Calculations on the recoil ejection of SiCl2 from the surface of reconstructed a-SiO₂ surface with free OH groups, further modified with 4.1 HCl per nm² (one run with SiCl₂ recoiling as a unit at an initial 32.21 eV along the outward normal, bound to the surface by 2 Si–O bonds, its Si starting 1.29 Å below the uppermost atom, 1.45 nm² supercell at 0 K) with r2SCAN molecular dynamics (remark: a learned potential made the glass) yield a SiCl₂ height at 6.83 fs relative to its initial position of 0.53 Å, a SiCl₂ height at 13.76 fs relative to its initial position of 1.04 Å, a SiCl₂ height at 20.9 fs relative to its initial position of 1.51 Å, a SiCl₂ height at 29.68 fs relative to its initial position of 2.05 Å, a SiCl₂ height at 37.76 fs relative to its initial position of 2.51 Å and a SiCl₂ height at 47.78 fs relative to its initial position of 3.06 Å.